Calculated properties

Within r2SCAN meta-GGA, ScMnPdPt in F-43m is found to have an average volume per atom of 16.4 Å³/atom.
Within r2SCAN+rVV10, Ba3Bi4 in Cmcm is found to have a fraction of incident sunlight absorbed by an opaque specimen of 52 %, a light transmittance τv of a 10 nm layer of 32 %, an energy width ΔE of the hyperbolic window of 0.00 eV and an average interband ε₂ between 800 and 2500 nm of 17.
Within r2SCAN+rVV10, Bi5Pt in Cm is found to have an average Bader charge of Pt of -0.92 e and an average Bader charge of Bi of 0.18 e.
Within r2SCAN + spin-orbit coupling, AlH6LiRb2 in P-3m1 is found to have a valence-band spin splitting of 0.00 meV, a coefficient α of the SOC-induced valence-band spin splitting of 0.00 eV Å, a conduction-band spin splitting Δc of 0.00 meV and a spin-splitting coefficient αCB of 0.00 eV Å.